First-principles data

DD-RSH-CAM predicts that a magnesium-site vacancy in ordered MgSiAs0.5P1.5 in C2, monoclinic (remark: further charges may be stable) has a (+3/+4) CTL above the VBM of 0.35 eV, a (+3/+4) CTL below the CBM of 1.74 eV, a (0/+3) CTL above the VBM of 0.43 eV, a (0/+3) CTL below the CBM of 1.67 eV, a (-1/0) CTL above the VBM of 0.75 eV and a (-1/0) CTL below the CBM of 1.34 eV.